Computed values

With DFT (PBE), we obtain for sulfur incorporated on the arsenic sublattice (S_As) in trigonal ordered In₀.₅Ga₀.₅As₀.₅Sb₀.₅ (space group No. 156) (1 in 9) a density of states within about 0.4 eV of the Fermi level of 0.142 states/eV per atom.
Calculations on the (100) surface of orthorhombic SnGeSi₄ (space group No. 44) (8.1 Å film, hydrogen-capped) with HSE06@PBE yield an electron affinity of 3.24 eV.
Calculations on a sheet of monoclinic ordered Mg₀.₅Zn₀.₅Br₂ (space group No. 10) (1 layer) with PET-MAD-S 1.6+D3(BJ) (machine-learned potential) yield a formation energy of -1.48 eV per atom.
With r2SCAN meta-GGA, we obtain for monoclinic ordered LaSc₄Al₀.₅In₀.₅N₆ (space group No. 12) a formation energy of -1.70 eV per atom.